crystal & space group & case & method & remark & result \\
\hline
VMoNi8 & P4/m & +1.6% uniaxial strain along [100], other dimensions held & vdW-DF-C09 & - & electronic density of states near the Fermi level (within about 0.2 eV) 1.199 states/eV per atom \\
RhAl₇ & P6̄m2 & at 10 GPa & DFT (PBEsol) & - & electronic density of states near the Fermi level (within about 0.2 eV) 0.338 states/eV per atom \\
VRuFeIn & F-43m & - & PET-OMat-S (machine-learned potential) & - & longitudinal sound speed in the polycrystalline material 5.478 km/s; vt (polycrystal) 2.654 km/s; elastic Debye temperature θD 365.3 K \\
Rh₃ReAs₄ & Pm & +2% biaxial strain in the (001) plane, other dimensions held & r2SCAN+SOC & - & computed Eg 0.00 eV \\
LiAgScAlS₄ & I4̄ & on the lattice of LiAgAlGaS4 & mBJ & - & computed Eg (direct) 2.929 eV \\
Ir₂VAl & Fm3̄m & - & DFT-LDA & - & atomic volume 13.5 Å³/atom \\
In₆PAs₅ & R3 & - & GFN1-xTB (tight binding) & without LO-TO splitting & highest-frequency Γ mode without LO–TO splitting 326 1/cm \\
BaYLiS3 & P21/m & - & HSE06 hybrid DFT & - & me* 0.46 m₀ \\
Ti₃SbTe₆ & R3̄ & - & r2SCAN meta-GGA & - & atomic volume 29.5 Å³/atom \\
Ga3AlPSb3 & Pmm2 & - & PET-MAD-S 1.6 (machine-learned potential) & - & B0 56 GPa \\
ordered NbW₀.₂₅Mo₀.₇₅ & I4/mmm & I4/mmm order with 42% unlike pairs & r2SCAN meta-GGA & - & electronic density of states near the Fermi level (within about 0.4 eV) 0.684 states/eV per atom; ΔE relative to the P4/mmm configuration 0.841 meV/atom \\
LuBiO₄ & P2₁/c & -1% uniaxial strain along [001] & DFT (PBEsol) & - & computed Eg (direct) 0.716 eV \\